HfTiN2 (space group P4/mmm), O substituting for N (next to 4 Hf and 2 Ti), 1 in 16 / SevenNet-l3i5 (machine-learned potential) / substitution energy: -1.19 eV
Cd8S5Se3 (space group P3m1), I substituting for S (site 3 of 5), 1 in 15 / r²SCAN+D4 / calculated widest gap near the Fermi level: 1.050 eV / calculated gap between filled and empty levels: 0.000 eV
BeBr2 (space group Ibam), B substituting for Be, 25% B / PBE+D3(BJ) (remark: doubtful) / largest spin moment on one atom: 0.360 μB
Cd₂P₃I (001) (space group C2/c), film 11.1 angstroms in thickness / revPBE (remark: doubtful: a missing or small moment may come from starting with too little spin, or none) / electron affinity: 4.75 eV
Sr2HfZrO6 (space group I4/m) / optB88-vdW / hole mass (harmonic mean over directions): 2.352 m_e
SnC₃O₈ (space group C2), gallium on the carbon site (Ga_C) (site 1 of 2), 1 of 6 replaced / DFT-PBEsol / lattice constant a: 6.093 Å / lattice constant b: 6.304 Å / lattice constant c: 6.426 Å / mean distance from the doped site to its 4 nearest neighbours: 1.888 Å / change in volume per atom: 7.507 %
4H-SiC, neutral antisite carbon on the silicon sublattice (C_Si) (site 1 of 2), supercell of 32 atoms / DFT-PBE / mean outward shift of the defect site's first shell of neighbours: -0.184 Å / largest shift of a host atom: 0.208 Å
In₂GaAs₃ (indium gallium arsenide) (space group I4̄m2), neutral missing arsenic atom (V_As) (next to 2 Ga and 2 In), 30-atom cell, chemical potentials of the pure elements / PBE+D3(BJ) (remark: doubtful: it includes the strain energy of another functional's geometry) / formation energy: 2.20 eV